Computed values

Crystal; Symmetry; System; Functional; Remark; Result; lab value
C6H8N10O10; P-1, No. 2; -; rVV10; doubtful: the cell isn't fully relaxed; hole conductivity effective mass (directional harmonic mean) 2.719 m0; -
C7H6Bi2; P21, No. 4; -; LDA; -; hole conductivity effective mass (directional harmonic mean) 0.830 m0; -
Li3NbSeTe3; R3m, No. 160; -; r2SCAN; -; "hole conductivity effective mass (directional harmonic mean) 1.134 m0; polycrystalline shear modulus in the Voigt-Reuss-Hill approximation 4.65 GPa; isotropic Young's modulus in the Voigt–Reuss–Hill (VRH) scheme 11.85 GPa; elastic stiffness constant C11 14.33 GPa; elastic stiffness constant C12 4.37 GPa"; -
MgGa2HfN4; P2/m; -; r2SCAN; doubtful; hole conductivity effective mass (directional harmonic mean) 0.690 m0; -
Rb2InBiCl6; R3, No. 146; in the K2InBiCl6 lattice; PBEsol; -; hole conductivity effective mass (directional harmonic mean) 0.243 m0; -
cubic potassium manganese chloride; -; pressure: 1 GPa; r2SCAN; -; "hole conductivity effective mass (directional harmonic mean) 1.221 m0; largest on-site spin moment 4.458 μB"; KMnCl3 (α, Pnma) at ambient pressure: ordered moment = 4.6 μB (for Mn)
SrYAgSe3; Cmcm, No. 63; (100) biaxial strain, ε∥ = +1.5%, ε⊥ = 0; PBEsol; -; "hole conductivity effective mass (directional harmonic mean) 0.370 m0; strain energy 3.561 meV atom⁻¹; average in-plane stress (tensile positive) 1.549 GPa"; -
In4AsP3S8Se8; C2, No. 5; -; PBEsol; -; hole conductivity effective mass (directional harmonic mean) 0.664 m0; -